Simulation summary

At the MACE-MPA-0 (machine-learned potential) level, AgIn₃As₂S₂ (No. 115) (at 4.5 GPa) shows a lowest q = 0 optical phonon frequency ν_opt (minus sign if imaginary) of 34.88 1/cm. At the GGA-PBEsol level, Ga₂AlAs₃ (No. 119) (at 0.5 GPa) shows a lowest q = 0 optical phonon frequency ν_opt (minus sign if imaginary) of 71.06 1/cm, a mean κ_lat (T = 300 K) of 30.62 W/m·K, a phonon thermal conductivity κph in the plane normal to c at 300 K of 33.04 W/m·K and a κl,avg (300 K, no isotope scattering) of 31.03 W/m·K. At the GGA-PBEsol level, MgWRu₂ (No. 123) shows a lowest q = 0 optical phonon frequency ν_opt (minus sign if imaginary) of 108.3 1/cm, an ab-plane electron-phonon resistivity at 300 K of 11.09 μΩ-cm, a phonon-limited resistivity along the c axis at 300 K of 34.99 μΩ-cm, an electron-phonon coupling constant λ of 0.376 and a conduction-electron mean free path at 300 K of 18.88 nm. According to SevenNet-0 (machine-learned potential), VTi₃Si₂Ge₂ (No. 6) has a lowest q = 0 optical phonon frequency ν_opt (minus sign if imaginary) of 101.5 1/cm. According to r2SCAN+D3(BJ), silicon(II) sulfide (No. 36) (+3% biaxial strain in the (010) plane, other dimensions held) has a lowest q = 0 optical phonon frequency ν_opt (minus sign if imaginary) of 46.02 1/cm. At the SOGGA11 level, FeSi-type ruthenium monosilicide (No. 198) (-0.5% uniaxial strain along [110]) shows a lowest q = 0 optical phonon frequency ν_opt (minus sign if imaginary) of 166.6 1/cm. According to MACE-MPA-0 (machine-learned potential), Ga₂SbSe (No. 123) has a lowest q = 0 optical phonon frequency ν_opt (minus sign if imaginary) of -84.33 1/cm. According to r²SCAN, CaZn₂Ga₂N₄ (No. 8) has a lowest q = 0 optical phonon frequency ν_opt (minus sign if imaginary) of 96.94 1/cm, a ⟨ε∞⟩ of 6.233 and a long-wavelength index of refraction (isotropic average) of 2.497.